Computed values

Formula & Space group & Functional & Remark & Energy of mixing from CoNi6Sb and CoPd6Sb in the P4/mmm structure [meV/atom] \\
\hline
cobalt nickel palladium antimonide CoNi₂Pd₄Sb & P4/mmm & SOGGA11 & doubtful: it includes the strain energy of another functional's geometry & -23.30 \\
CoNi5PdSb & I212121 & r2SCAN & doubtful: the run may have ended in a false, metastable or unconverged electronic or spin state & 33.92 \\